Compound, Symmetry, Case, Theory, Remark, Result
layered hexagonal (held flat) AlN with Zn on 25% of the cation sites and Si on 25% of the cation sites, -, "stress-free, one quasi-random Al24Zn12Si12N48 cell", r2SCAN meta-GGA, not checked against measurements, a-axis lattice parameter 3.271 Å; cell parameter c 4.278 Å
LuPd₂Si₂, "I4/mmm, No. 139", -, r2SCAN meta-GGA, -, a-axis length 4.073 Å; cell parameter along the c axis 9.946 Å
NaCl-type ZnO with Mg substituting 75% of the cations, -, "zero stress, one Mg₃₆Zn₁₂O₄₈ special quasirandom structure (SQS)", DFT-LDA, not checked against measurements, a-axis lattice parameter 4.175 Å
"wurtzite AlN with Y on 8.33% of the cation sites, with the dopants confined to every second basal plane", -, "stress-free, Al44Y4N48 cell", HSE06 hybrid DFT, not checked against measurements, a-axis lattice parameter 3.166 Å; cell parameter c 5.021 Å